formula, space group, case, method, remark, result
zincblende GeSi, -, Ce substitutional on Ge, r²SCAN, the spin is unsure, "unpaired electrons (charge +1) 1; unpaired electrons (charge 0) 2; unpaired electrons (charge -1) 1; local moment on the Ce atom (charge +1, in its PAW sphere) 0.97 μB; local moment on the Ce atom (charge 0, in its PAW sphere) 1.03 μB; local moment on the Ce atom (charge -1, in its PAW sphere) 0.94 μB"
hexagonal La2O3, P-3m1, interstitial Ti, r²SCAN, the spin is unsure; a lower state may be missing, unpaired electrons (charge +4) 0.0; unpaired electrons (charge +2) 2; unpaired electrons (charge +1) 3; unpaired electrons (charge 0) 2
diamond cubic silicon, -, P interstitial, r²SCAN, the spin is unsure; a lower state may be missing, "unpaired electrons (charge +1) 0.0; unpaired electrons (charge 0) 1; unpaired electrons (charge -1) 0.0; local moment on the P atom (charge 0, in its PAW sphere) 0.23 μB"
c-indium oxide, -, "Ni substitutional on In, on the 8a site with 6 O neighbours at a mean 2.18 Å", r²SCAN, -, "unpaired electrons (charge +1) 0.0; unpaired electrons (charge 0) 1; unpaired electrons (charge -1) 2; local moment on the Ni atom (charge 0, in its PAW sphere) 0.92 μB; local moment on the Ni atom (charge -1, in its PAW sphere) 1.67 μB"
3R-molybdenum disulfide, "R3m, No. 160", H interstitial, r2SCAN+rVV10, a lower state may be missing, "unpaired electrons (charge +1) 0.0; unpaired electrons (charge 0) 1; unpaired electrons (charge -1) 0.0; local moment on the H atom (charge 0, in its PAW sphere) 0.06 μB"
rhombohedral germanium telluride, -, Co interstitial, r2SCAN+rVV10, a lower state may be missing, "unpaired electrons (charge +1) 2; unpaired electrons (charge -1) 0.0; local moment on the Co atom (charge +1, in its PAW sphere) 1.67 μB"
indium antimonide-I, -, P substitutional on In, r2SCAN+rVV10, a lower state may be missing, "unpaired electrons (charge +2) 0.0; unpaired electrons (charge +1) 1; local moment on the P atom (charge +1, in its PAW sphere) 0.09 μB"
zincblende cadmium telluride, "F-43m, No. 216", vanadium substitutional on Cd, r2SCAN+rVV10, -, "unpaired electrons (charge +1) 2; unpaired electrons (charge 0) 3; local moment on the V atom (charge +1, in its PAW sphere) 2.07 μB; local moment on the V atom (charge 0, in its PAW sphere) 2.55 μB"
rutile SnO2, P42/mnm, interstitial Mo, r²SCAN, the spin is unsure; a lower state may be missing; the guest may have taken a host atom's site, "unpaired electrons (charge +6) 0.0; unpaired electrons (charge +5) 1; unpaired electrons (charge +4) 2; local moment on the Mo atom (charge +5, in its PAW sphere) 0.82 μB; local moment on the Mo atom (charge +4, in its PAW sphere) 1.59 μB"
HfZrO4 (HZO), "P-1, No. 2", "C substitutional on O, an ordered alloy, on the 2i site with 1 Hf + 2 Zr + 1 O neighbours at a mean 2.20 Å", r²SCAN, the spin is unsure, unpaired electrons (charge +6) 0.0; unpaired electrons (charge +4) 0.0; unpaired electrons (charge +3) 1; unpaired electrons (charge +1) 1; unpaired electrons (charge -1) 1; unpaired electrons (charge -2) 0.0
B1 magnesium oxide, -, Ti interstitial, r²SCAN, the spin is unsure; a lower state may be missing, "unpaired electrons (charge +3) 1; unpaired electrons (charge +2) 0.0; unpaired electrons (charge +1) 3; unpaired electrons (charge 0) 2; local moment on the Ti atom (charge +3, in its PAW sphere) 0.86 μB; local moment on the Ti atom (charge +1, in its PAW sphere) 2.13 μB"
zincblende indium phosphide, "F-43m, No. 216", Ru interstitial, r2SCAN+rVV10, the spin is unsure; a lower state may be missing, "unpaired electrons (charge 0) 2; local moment on the Ru atom (charge 0, in its PAW sphere) 1.34 μB"